Calculated properties

| crystal | symmetry | theory | remark | result |
|---|---|---|---|---|
| ordered Cs0.5K0.5NbN2 | F-43m, cubic | hybrid DFT (HSE06) | doubtful: two programs disagree under PBEsol | formation energy per atom -0.86 eV atom⁻¹ |
| GaIr | Pnma, orthorhombic | DFT (PBEsol) | - | calculated E_g 0.00 eV |